First-principles data

## CdZn4Se4Te (space group I-4m2), (100) surface, 8.2 Å film
r2SCAN meta-GGA results
ionization energy: 5.66 eV

## HCdOF, (010)-oriented slab, slab thickness of about 11 Å, surface indexed in the ordered cell
PBEsol+D3(BJ) results
ionization energy: 6.86 eV

## rhombohedral hafnium disulphide (space group #166), freestanding sheet, 3 monolayers
rVV10 results
ionization energy: 6.51 eV

## orthorhombic Gd$_2$ZrO$_5$ (space group #63), (0 0 1) slab, 10.9-Å-thick slab
r2SCAN meta-GGA results
ionization energy: 4.15 eV

## monoclinic Mo$_2$VSe$_6$ (space group #8), freestanding sheet, 1-layer-thick film
rVV10 results
ionization energy: 5.46 eV

## Sb$_3$AsS$_6$, neutral As monovacancy (V$_\text{As}$) in a sheet, 40 atoms per supercell
HISS results
remark: doubtful
ionization energy: 5.73 eV

## orthorhombic Fr$_4$RbBr$_5$ (space group #71), (1 0 0) slab, 10.2-Å-thick slab
HSE06 hybrid DFT results
ionization energy: 6.05 eV

## Li2O (space group P42/mnm), (110) surface, 9.1 Å film
HSE06 hybrid DFT results
ionization energy: 4.10 eV